Computed values

With r2SCAN, we obtain for the (11-20) facet of SnSi3C4 [R3m, no. 160] (thickness t = 8.1 Å) a calculated E_gap of 0.24 eV.
With PBE+D3(BJ), we obtain for α-quartz GeO2 [P3221] a calculated E_gap of 3.16 eV. Experimentally, it has a band gap of 6.6 eV (hexagonal, quartz type).
Calculations on alpha-cristobalite silicon(IV) oxide with PBE+D3(BJ) yield a calculated E_gap of 5.83 eV. As measured, SiO2 (phase not stated) has a band gap of 9.0 eV (300 K).
With PBE+D3, we obtain for BiSbTe3 [R3m, no. 160] (remark: doubtful: the gap is so narrow that the bands may be crossed or inverted) a calculated E_gap of 0.14 eV.
With rSCAN, we obtain for a (110) film of CuZn (about 8 Å thick, with Ag for the outermost Cu) a calculated E_gap of 0.00 eV.
Calculations on CsRbSiBrI5 [Imm2, no. 44] with LDA yield a calculated E_gap of 0.00 eV.
Calculations on TiMoAlC [P-3m1] with r2SCAN yield a calculated E_gap of 0.00 eV.
With revPBE+D3(BJ), we obtain for a 2D slab of SnGeS2Se2 [Cm, no. 8] (1 layer thick) a calculated E_gap of 0.35 eV.
With PBE, we obtain for MgCdZr2Ni4In2 [Amm2, no. 38] a calculated E_gap of 0.00 eV.
With B3LYP, we obtain for the (10-10) facet of In3Al3P3Sb2As [P31m, no. 157] (thickness t = 6.3 Å) a calculated E_gap of 1.59 eV.
Calculations on NbTi3O8 [C2/m, no. 12] with LAK yield a calculated E_gap of 0.00 eV.
With HSE06, we obtain for a (001) slab of MgZnO2 (approx. thickness 11 Å, Hg instead of the outermost Zn) a calculated E_gap of 0.80 eV.
Calculations on a sheet of YMoSe3 [P3m1] (2 layers) with PBE+D3(BJ) yield a calculated E_gap of 0.00 eV.
With HSE06@PBE, we obtain for the (010) facet of Ga3AlAs2P2 [Cm, no. 8] (thickness t = 7.9 Å) a calculated E_gap of 1.84 eV.
With HSE06@PBE, we obtain for SnGe2N4 [P21/m] a calculated E_gap of 2.53 eV.
Calculations on the (100) facet of marcasite-type ruthenium diphosphide [Pnnm, no. 58] (thickness t = 12.8 Å) with HSE06 yield a calculated E_gap of 0.00 eV. Measurements on bulk RuP2 (Pnnm) find an optical gap of 0.8 eV (single crystal, 298 K, contains 0.85 wt% Sn from flux, optical absorption edge).